| Crystal | Symmetry | Method | Theoretical least direct gap [eV] | Density [g/cm³] | Energy above competing phases [meV/atom] |
|---|---|---|---|---|---|
| BiTiO₃Cl | C2/m | HSE06 hybrid DFT | 4.12 | 5.83 | 21 |